single S atom adsorbed on Cu(100) by r2SCAN+rVV10 => nearest-neighbor Cu distance at the saddle point of the minimum-barrier hop 2.14 Å, transition-state height above the clean surface's topmost atom, for the lowest-barrier hop 1.70 Å, Bader partial charge at the lowest-barrier hop's transition state -0.65 e, Hirshfeld spin moment (absolute value) of the diffusing adatom at the top of the lowest hopping barrier 0.00 μ_B